Formula  Space group  Case  Method  Computed energy gap [eV]
Al2GaN4Y  Pmm2  uniaxial [010] strain of +1.2%  PBEsol  1.90